Simulation summary

Compound; Theory; Remark; Result
Tb on β-Ga2O3(001); r2SCAN with HSE06 band edges; "this method failed its lab check; 4f levels left out"; "barrier height ΦBn -0.21 eV; barrier height ΦBp 4.39 eV"
P4/mmm TaRu(110) on I-42d AgGaSe2(110); r2SCAN+rVV10 with HSE06 band edges; this method failed a lab check: a barrier's change between two metals on one substrate; "barrier height ΦBn -0.12 eV; barrier height ΦBp 1.51 eV"
Pm-3m Ti3InN(110) on P21/c La2SiO5(010); r2SCAN+rVV10 with HSE06 band edges; this method failed a lab check: a barrier's change between two metals on one substrate; "barrier height ΦBn 1.12 eV; barrier height ΦBp 5.12 eV"
TiAl(101)/Ti-terminated PbTiO3(100) stack; r2SCAN+rVV10 with HSE06 band edges; -; barrier height ΦBn 0.14 eV
Fm-3m Pd(100) on P63/mmc BaAgP(10-10); r2SCAN+rVV10 with HSE06 band edges; this method failed a lab check: a barrier's change between two metals on one substrate; "barrier height ΦBn 0.60 eV; barrier height ΦBp 0.14 eV"
NbAu2 on SiGe(001); r2SCAN with HSE06 band edges; this method failed its lab check; "barrier height ΦBn 0.68 eV; barrier height ΦBp 0.35 eV"
Yb3Ge5/InGaAs2(110); r2SCAN with HSE06 band edges; "this method failed a lab check: a barrier's change between two contacts on one III–V crystal; this method failed a lab check: a barrier's change between two nitrides or other such compounds on Si or Ge"; "barrier height ΦBn -0.24 eV; barrier height ΦBp 0.76 eV"
film of tetragonal MoSi2(001) on hexagonal AlN(10-10); r2SCAN+rVV10 with HSE06 band edges; this method failed a lab check: a barrier's change between two metals on one substrate; "barrier height ΦBn 2.34 eV; barrier height ΦBp 3.30 eV"